{"formula": "m-hafnium oxide", "case": "Ti_Hf-Y_Hf complex, ground-state structure at each charge state q", "xc": "HSE06", "remark": "the pair may not be bound; its two charges lie on unlike sites or axes; not checked against measurements", "(2−/3−) level relative to the valence band maximum [eV]": 5.53, "dε(-2/-3)/dP, referenced to the VBM [meV/GPa]": 34, "pressure coefficient of the (-2/-3) transition level relative to the conduction band, as depth below the CBM [meV/GPa]": -33}
{"formula": "amorphous In-Ga-Zn oxide (In:Ga:Zn = 2:1:3)", "case": "O atom (neighbours Zn at 1.95 Å (which has 4 O), Zn at 1.96 Å (4 O), Zn at 1.96 Å (4 O), In at 2.39 Å (6 O)), defect-free, quenched sample 3, 1 eV broadening, energy scale calibrated to ZnO's measured peak", "xc": "r2SCAN with half a core hole", "remark": "not checked against measurements; a learned potential made the glass", "maximum cross-section σ_max of the 1st of 3 O K-edge absorption peaks [Mb]": 0.99, "O K-edge XANES peak height (absolute cross section, 2nd of 3 peaks) [Mb]": 1.03, "maximum cross-section of the 3rd of 3 peaks in the O K-edge absorption spectrum [Mb]": 0.47}
{"formula": "ionization of [Pt(C2H7NO)(H2O)2]²⁺ in water to H⁺ and the conjugate base [Pt(C2H6NO)(H2O)2]⁺", "case": "ligand, in any protonation state: ethanolamine", "xc": "PBE0-D3(BJ)/SMD//B3LYP-D4 with 12 explicit outer waters", "remark": "the same calculation in ωB97M-V/SMD missed its lab check; the method's mean absolute error on like measurements is 2.2 log units", "ionisation constant pKa at 25 °C": 1.7}
{"formula": "(101)-oriented alpha-cristobalite SiO2 with 4.9 Q3 Si-OH surface sites per nm²", "case": "band of the Si-O stretch of OH bonded to Hf and Si (one mode per cell) at the reacting site after the step O-Hf(OMe)3* → O-HfH(OMe)2* + H2C=O (earlier: Hf(OMe)4 monomer binds at O-H and loses OMe as MeOH), 1.6 nm² per periodic cell", "xc": "r2SCAN+rVV10", "remark": "the product may have lower forms", "mean internuclear distance r of the bonds taking part in the stretch [Å]": 1.673, "Cartesian force constant of the bonded pair projected onto the bond axis [eV/Å²]": 19.4}
{"formula": "IrCl(CO)3 adsorbed on the Ir(111) surface precovered with 5.8 × 10^14 NH/cm²", "case": "slab cell with a surface area of 1.03 nm²", "xc": "r2SCAN+rVV10//rev-vdW-DF2", "remark": "the same calculation in rev-vdW-DF2 missed its lab check on clean surfaces; a bond is so stretched that an adsorbate may be little more than its pieces; the layer rearranges into a higher form than its reference, and a lower one may exist", "adsorption energy ΔE_ads (exothermic negative) [eV]": -3.38}
{"formula": "4H-silicon carbide", "case": "C_i-N_i complex, ground-state structure at each charge state q", "xc": "HSE06", "remark": "not checked against measurements", "thermodynamic transition level ε(+1/-1) relative to the valence band maximum at a hydrostatic volumetric strain of -1.5% [eV]": 2.646, "thermodynamic transition level ε(+1/-1) relative to the valence band maximum at a hydrostatic volumetric strain of +1.5% [eV]": 2.624, "defect level E(+1/-1) − Ev, (001) biaxial strain of -2% [eV]": 2.417, "defect level E(+1/-1) − Ev, (001) biaxial strain of +2% [eV]": 2.663, "ε(+1/-1) − E_VBM for the lowest-energy orientation under [100] uniaxial stress at -1% strain [eV]": 2.624, "ε(+1/-1) − E_VBM for the lowest-energy orientation under [100] uniaxial stress at +1% strain [eV]": 2.596}
{"formula": "In-Ga-Zn oxide (amorphous, 1:1:2 metal atomic ratio)", "case": "H atom (of a hydroxyl; nearest O at 0.988 and 2.45 Å; its O has Zn at 1.98 Å (which has 4 O), In at 2.27 Å (5 O), In at 2.31 Å (5 O); H at 1.59 Å) at two interstitial H from a split H2 (charge 0; as one H on metal and a hydroxyl; the metals nearest to either H are Zn at 1.6 Å, Zn at 2.5 Å, In at 2.6 Å, In at 2.6 Å and In at 2.8 Å)", "xc": "HSE06 on r2SCAN geometries", "remark": "such values missed their lab check, which had only other elements; a learned potential made the glass", "electric quadrupole coupling constant C_Q of the ²H nucleus [MHz]": 0.228, "electric field gradient asymmetry parameter": 0.02}
{"formula": "In-Ga-Zn oxide (amorphous, 4:1:1 metal atomic ratio)", "case": "O atom (bonded to 4 In; 3.61 Å from the defect) at interstitial H (charge -1; as a hydroxyl; nearest metals In at 2.5 Å, In at 2.7 Å, In at 2.8 Å, In at 3.2 Å and In at 3.3 Å)", "xc": "r2SCAN", "remark": "such values missed their lab check; a learned potential made the glass; metals trap two of the electrons, and in HSE06 such forms are almost never as stable as charge +1; includes a lasting rearrangement of the glass; the sign means little, as η is near 1", "oxygen-17 quadrupolar coupling C_Q [MHz]": -2.39, "electric field gradient asymmetry parameter": 0.90}
{"formula": "vacuum-separated ZrO2 (010) slab containing 6 cation planes and constructed from the non-centrosymmetric orthorhombic structure (space group Pca2_1)", "case": "spontaneous polarization along c, 2×1 cell, bare surfaces, co-doped with 1 Al (on Zr) and 1 H (interstitial) per 54 Å², dopants in the outermost cation plane", "xc": "r2SCAN+rVV10", "remark": "not checked against measurements; the k-mesh can miss a band edge", "ionization potential (IP) at the face nearest the dopants [eV]": 7.09, "E_vac − E_VBM at the far surface [eV]": 7.99, "E_vac − E_CBM at the surface near the dopants [eV]": 3.05, "EA (far face) [eV]": 3.95, "calculated band gap Eg (counting any surface states) [eV]": 4.04}
{"formula": "diamond(100)-(2×1), with one H on each dimer atom, after adsorbing 1.0 O per nm²", "case": "reaction H2O(g) → O(surface) + H2(g), 1.01 nm² slab cell", "xc": "rev-vdW-DF2//r2SCAN+rVV10", "remark": "r2SCAN+rVV10 missed its lab check on metals; a rebuilt layer, which a real surface needn't reach", "mean energy change of the reaction on going from zero to this coverage [eV]": 0.74}
{"formula": "gas-phase reaction of RhH(CO)3 with Si2H6 giving the oxidative-addition product RhH(SiH3)2(CO)3", "xc": "ωB97X-D3(BJ)", "reaction entropy ΔSr (298 K, 1 bar) [J/(mol K)]": -171.4, "ΔZPVE from reactants to products [kJ mol⁻¹]": 11.3}
{"formula": "amorphous In-Ga-O with In:Ga = 2:1", "case": "In atom (bonded to 6 O; to 5 O without the defect; 3.45 Å from the defect) at an O vacancy with one H 2.8 Å away (charge -1; as H on metal; the missing O was bonded to 2 In and 2 Ga; the metals nearest to the vacant site are In at 1.8 Å, Ga at 1.9 Å, In at 2.2 Å, Ga at 2.5 Å and Ga at 3.6 Å)", "xc": "r2SCAN", "remark": "not checked against measurements; a learned potential made the glass; metals trap two of the electrons, and in HSE06 such forms are almost never as stable as charge +1; includes a lasting rearrangement of the glass; without the cell's charged background, about 0.2 eV higher per unit of positive charge; with the core hole its sign may differ", "initial-state ΔBE(In 1s) vs. the In mean in the defect-free film [eV]": 0.43, "In 1s binding energy shift in the initial-state approximation, relative to the same atom without the defect [eV]": 0.38}
{"formula": "MgAl2O4 spinel", "sg": "Fd-3m", "case": "interstitial Pd", "xc": "r2SCAN", "remark": "the guest may have taken a host atom's site", "QTAIM charge of the Pd atom with the defect in the +4 charge state [e]": 1.50}
{"formula": "InAlP2", "sg": "P-4m2", "case": "Co_In center", "xc": "r2SCAN with HSE06 band edges", "remark": "a charge may not be stable; this method missed its lab check", "lower limit of the stable charge states [e]": -2}
{"formula": "amorphous In-Zn-O with In:Zn = 5:1", "case": "In atom (bonded to 6 O at 2.08 to 2.31 Å), defect-free quenched configuration #6", "xc": "HSE06 on r2SCAN geometries", "remark": "such values missed their lab check, which had only other elements; a learned potential made the glass", "¹¹⁵In NQCC (C_Q) [MHz]": -307}
{"formula": "tetragonal (P42/nmc) ZrO2", "case": "clamped to the polar phase's (011) plane at -2% biaxial strain, in its own lowest orientation", "xc": "r2SCAN+rVV10", "remark": "this method missed its lab check", "relative energy with respect to the ferroelectric Pca2_1 film [meV per formula unit]": 10.3}
{"formula": "amorphous Ga-Zn-O with Ga:Zn = 5:1", "case": "Zn atom (neighbours O at 1.89, 1.95, 2.03 and 2.08 Å; nearest metal Ga at 2.99 Å; 3.84 Å from the defect) at interstitial H (charge +1; as a hydroxyl; nearest metals Ga at 2.3 Å, Zn at 2.3 Å, Ga at 2.7 Å, Ga at 3.0 Å and Ga at 3.6 Å)", "xc": "HSE06 on r2SCAN geometries", "remark": "such values missed their lab check; a learned potential made the glass; the sign means little, as η is near 1", "⁶⁷Zn quadrupole coupling constant (C_Q) [MHz]": 18.8, "electric field gradient asymmetry parameter": 0.92}
{"formula": "Sb adatom on clean wz-ZnO(10-10), single-adatom limit", "case": "non-reacted adsorption configuration", "xc": "HSE06+D3(BJ)//r2SCAN+rVV10", "remark": "the same calculation in r2SCAN+rVV10 missed its lab check", "Eb = E_slab + E_atom − E_slab+atom [eV]": 1.87}
{"formula": "zinc telluride", "sg": "F-43m", "case": "Cl_Te center, net magnetization 1 μB (q = 0), 0 μB (q = -1)", "xc": "HISS", "remark": "one charge is never the lowest (negative U); one vibration describes it poorly; such barriers missed their lab check, and real ones can be far lower", "classical e⁻ capture barrier (CCD curve crossing, q_initial = 0) [eV]": 0.23, "classical activation energy for hole capture at charge -1, from the CC diagram [eV]": 1.22}
{"formula": "rutile TiO2", "sg": "P42/mnm", "case": "Ni on Ti's site, net spin 1 μB at charge +1 and 0 μB at charge 0", "xc": "HSE06", "remark": "one charge is never the lowest (negative U); the spin is unsure; the same atoms are lower as another defect; depends on the cell's size; from an extrapolated curve; such barriers missed their lab check, and real ones can be far lower", "Marcus barrier for conduction-band electron capture by the +1 charge state [eV]": 0.86}
{"formula": "scandium trialuminide", "sg": "Pm-3m", "case": "free-standing (110) slab, 1.3 nm thick,, 9-atomic-layer slab, Al termination on both surfaces, ordered N overlayer adsorbed on the upper one at a coverage of 4.2 atoms/nm²", "xc": "r2SCAN", "density of states at the Fermi energy per conductor atom [states/(eV atom)]": 0.369}
{"formula": "bare amorphous Al2O3", "case": "recoil ejection of O from the surface, kick along the outward normal to the O atom, which has 2 O-Al bonds to the surface and is outermost, 1.11 nm² cell at 0 K, one trajectory after a recoil of 11.21 eV", "xc": "r2SCAN molecular dynamics", "remark": "a learned potential made the glass", "normal translational energy En of O at time 56.4 fs [eV]": 1.06, "normal translational energy En of O at time 71.29 fs [eV]": 0.81, "normal translational energy En of O at time 89.53 fs [eV]": 0.66}
{"formula": "step cyclo[CH(SiH2)CHCHCHCH]* → cyclo[CH(SiH)CHCHCHCH]* + H* on silicon-terminated HfSi(210) (axes b < c < a)", "xc": "harmonic transition-state theory on optB88-vdW//rev-vdW-DF2", "remark": "the same calculation in rev-vdW-DF2 missed its lab check on barriers", "log10(kf/s⁻¹) at 200 °C": 10.5, "log10(kf/s⁻¹) at 300 °C": 11.1, "log10(kf/s⁻¹) at 400 °C": 11.5, "base-10 logarithm of the per-site reverse rate constant in s⁻¹ at 300 °C and unit coverages": 9.6}
{"formula": "beta-silicon nitride", "sg": "P6_3/m", "case": "Si_N-Ti_Si complex, charge state +2, Cs symmetry", "xc": "PBEsol at r2SCAN's lattice", "remark": "the ground state's spin is unsure", "shortest Si–N bond length at the defect [Å]": 1.672}
{"formula": "pristine Al(111) after an uptake of 1.2 O atoms nm⁻²", "case": "recoil ejection of AlO from the surface, outward-normal kick to the whole AlO group incl. shared ligands, 9 Al-Al and 2 O-Al bonds to the surface, Al 0.76 Å below the highest atom, 0.83 nm² cell, 0 K, single trajectory at 11.1 eV recoil", "xc": "r2SCAN molecular dynamics", "maximum retarding force on the recoiling AlO fragment [eV/Å]": 3.15, "AlO rise at max. force [Å]": 0.960, "AlO desorption angle, measured from the normal as it comes clear [°]": 18, "translational kinetic energy of AlO parallel to the surface at the moment of escape [eV]": 0.19, "ro-vibrational KE of AlO upon detachment from the surface [eV]": 1.76, "kinetic energy in the slab upon escape of the AlO species [eV]": 0.40}
{"formula": "Mg in place of Hf at the 180° domain wall on (100) in polar orthorhombic (Pca21) Hf0.5Zr0.5O2", "case": "with the tetragonal pattern reversed and the polar layers in register, cations ordered in planes that alternate along c, charge -2, defect at (0, 0, 0) of the non-polar parent's cell, one defect per 51 Å² of wall", "xc": "r2SCAN on r2SCAN+rVV10 geometries", "remark": "not checked against measurements; uncorrected for its images' field, which can attract the wall", "magnitude of the defect energy difference between the two domains [eV]": 0.011}
{"formula": "La,F-codoped monoclinic Hf0.5Zr0.5O2 (P21/c) with La on 12.5% of cation sites and F on 6.25% of anion sites", "case": "relaxed lattice parameters and positions (zero stress), one Hf14Zr14La4O60F4 SQS, no configurational averaging", "xc": "HSE06", "remark": "not checked against measurements", "calculated band gap Eg (counting any defect levels) [eV]": 5.67}
{"formula": "N on O's site near the interface of Al2O3 on Al0.25Ga0.75N(0001)", "case": "2.9 Å into the amorphous Al2O3 from interface 2, the N face, (000-1), of Al0.25Ga0.75N against Al2O3, at a site bonded to 3 Al", "xc": "r2SCAN", "remark": "one site in one model; its depth differs with its charge; the same calculation in HSE06 missed its lab check", "effective correlation energy U for defect charge q = 0 [eV]": 1.76}
{"formula": "NiGe", "sg": "Pnma", "case": "MnP-type structure, axes b < a < c, in tension along [100], other stresses relaxed", "xc": "r2SCAN", "transverse strain perpendicular to the loading direction and to [010] at 26.2% tensile strain [%]": -1.7, "transverse strain perpendicular to the loading direction and to [010] at 27.5% tensile strain [%]": -2.5}
{"formula": "regular O atom (as a self-trapping site) near the interface of amorphous Al2O3 on amorphous InGa3Zn2O8", "case": "d = 1.9 Å from interface 2 into a-Al2O3, local coordination 2 × Al", "xc": "HSE06", "remark": "one site in one model", "net spin magnetic moment in charge state +1 [μ_B]": 1, "largest atomic Hirshfeld spin population, on O, charge state +1 [μ_B]": 0.48}
{"formula": "IrAl", "sg": "Pm-3m", "case": "K migration by the vacancy mechanism, on Ir's site, paired with a vacancy of Ir", "xc": "RPBE on r2SCAN geometries", "remark": "not checked against measurements", "impurity–vacancy binding energy (positive if attractive) [eV]": 0.09}
{"formula": "bare (0001)-oriented cobalt surface", "case": "C atom (bonded to 3 H and C) of intact adsorbed BuOH, coverage = 1.19/nm2", "xc": "r2SCAN ΔSCF on r2SCAN+rVV10 geometries", "remark": "not checked against measurements", "initial-state part of the C 1s shift (relative to C bonded to 3 H and C in gaseous BuOH, after adding the adsorbate-free surface's work function) [eV]": 1.19}